When MgTi3N4 (Cmmm) is calculated with r²SCAN, the mass density is 4.87 g/cm³, the decomposition energy ΔE_d (compound minus competing phases) is 0 meV atom⁻¹, the cohesive energy is 6.13 eV per atom and the electronic DOS g(E_F) is 0.31 per eV per atom.
When the (3 1 0) surface of Hf4NiGa (P4/mcc) is calculated with r²SCAN, the E_surf is 2.04 J/m².
When the (1 1 1) surface of La2Pd5Cu5 (Pmmm) is calculated with r²SCAN, the E_surf is 1.47 J/m².
We ran G0W0 from r2SCAN (with r2SCAN's spin-orbit coupling added) on chalcopyrite-type ZnSnP2 and found that its smallest direct bandgap in single-shot GW (G₀W₀) with spin–orbit effects is 1.64 eV and its calculated G₀W₀+SOC gap difference E_g(direct) − E_g(fundamental) is 0.00 eV.
When a neutral N vacancy in Zr5BN4 (I4/m) is calculated with r²SCAN, the vacancy formation energy of the most electronegative element is 3.62 eV and the vacancy-induced change in total magnetic moment is 0.00 μB.
When the (1 0 0) surface of chalcopyrite ZnSnAs2 is calculated with r2SCAN+rVV10, the E_surf is 0.84 J/m².
When InNb6Te8 (P-3) is calculated with r²SCAN, the cell volume per atom is 24.8 Å^3/atom.
When the (0 1 0) surface of Sc4GeTe3 (Cmmm) is calculated with r²SCAN, the E_surf is 0.53 J/m².
When Li4Ba3Si8 (C2/m) is calculated with r2SCAN+rVV10, the bulk modulus B_0 is 45 GPa.
When the (111) surface of Pr3BiO6 (Ia-3) is calculated with r²SCAN, the r²SCAN adsorption energy E_ads of molecularly adsorbed H2 is -0.10 eV.
We ran r2SCAN+rVV10 on Te17Se12 (P1) and found that its bulk modulus B_0 is 12 GPa.
When Zr4CoPd (P4/mcc) is calculated with r²SCAN, the magnetization M is 0.00 μB per atom.
When Mg16Cr7N24Se (Pm) is calculated with r²SCAN (remark: the magnetic order is undecided), the magnetization M is 0.17 μB per atom.
When ZnPo (F-43m) is calculated with r2SCAN+rVV10, the magnetization M is 0.00 μB per atom.
We ran RPBE on the (10-12) surface of SrAuP (P63/mmc) and found that its RPBE ΔE_ads(*C) is 3.93 eV.
We ran r²SCAN on V54N (P-4m2) (NM calculation) and found that its calculated electronic band gap is 0.00 eV.